{"formula": "L12 AuCu3", "sg": "Pm-3m", "case": "Fe substitutional on Cu, 1 in 24", "xc": "optB88-vdW", "remark": "doubtful: it includes the strain energy of another functional's geometry", "substitutional energy [eV]": 0.76}
{"formula": "monoclinic Hf3Pt4Si4", "sg": "C2/m", "case": "Ge substitutional on Si (next to 3 Hf and 6 Pt), 1 in 12", "xc": "HSE", "substitutional energy [eV]": 0.74}
{"formula": "orthorhombic Ti4Al3", "sg": "Cmmm", "case": "Si substitutional on Al, 1 in 12", "xc": "GGA-PBEsol", "substitutional energy [eV]": -0.74}
{"formula": "MgLa2Rh3Ge4", "sg": "P-4m2", "case": "K substituting for La, 1 in 8", "xc": "HSE", "remark": "doubtful: it includes the strain energy of another functional's geometry", "substitutional energy [eV]": 3.53}
{"formula": "wurtzite MgTe", "sg": "P63mc", "case": "Nb substituting for Mg, 1 in 24", "xc": "r²SCAN+D3(BJ)", "remark": "doubtful: it includes the strain energy of another functional's geometry", "substitutional energy [eV]": 3.80}
{"formula": "monoclinic HfSi2", "sg": "C2/c", "case": "Zn substitutional on Hf, 1 in 10", "xc": "r²SCAN+SOC", "remark": "doubtful: it includes the strain energy of another functional's geometry", "substitutional energy [eV]": 3.95}
{"formula": "Heusler TiCu2Al", "case": "Zn substitutional on Ti, 1 in 8", "xc": "SG4", "substitutional energy [eV]": 0.97}
{"formula": "fischesserite Ag3AuSe2", "case": "P substitutional on Se, 1 in 8", "xc": "r²SCAN", "substitutional energy [eV]": 1.02}